First-principles data

layered hexagonal AlN co-doped with 8.33 cat% Mg and 8.33 cat% Si, held flat (on a wurtzite-phase (0001) template at +2% epitaxial strain, single quasirandom Al40Mg4Si4N48 supercell) was studied in r²SCAN+rVV10, where its average effective coordination number of Al equals 4.0, its mean bond length around Al equals 1.873 Å, its average effective coordination number of Mg equals 4.3, its mean bond length around Mg equals 1.984 Å, its average effective coordination number of Si equals 4.0 and its mean bond length around Si equals 1.783 Å.